Calculated properties

Calculations on Al₂NiTi in P3m1 with DFT (PBEsol) yield a phonon-limited resistivity at 300 K of 110.9 μΩ cm.
With AM05, we obtain for CuPdZn in I4mm a density of states within about 0.2 eV of the Fermi level of 0.336 states/eV per atom and a mean Fermi velocity of 7.328 10⁵ m/s.